First-principles data

Within r²SCAN+rVV10, the etch step (*O)3SiF + CHF3(g) → (*O)2SiF2 + *OCHF2 (CHF3 breaking the Si-O back bond) on F/α-cristobalite SiO2(101) at a coverage of 4.9 nm⁻² (1.63 nm² surface cell) is found to have a Si-F distance at the transition state (a bond that the reaction forms) of 1.76 Å, a O-C distance at the transition state (a bond that the reaction forms) of 2.42 Å, a scissile F–C bond length in the transition structure of 2.27 Å, a scissile Si–O bond length in the transition structure of 1.68 Å and a ν_imag(TS) (lower bound) of 259 cm-1.
The etch step (*Si)GeHF2 → *SiF + GeHF(g) (GeHF leaving) on Si(111) capped by a monolayer of H, one on each topmost Si (1.15 nm² surface cell) was studied in r²SCAN+rVV10, where its Si-F separation at the saddle point (bond formed in the reaction) equals 2.07 Å, its Ge-F separation at the saddle point (bond broken in the reaction) equals 1.92 Å, its Ge-Si separation at the saddle point (bond broken in the reaction) equals 2.50 Å and its lower bound on ν‡, the imaginary frequency at the saddle point equals 214 cm-1.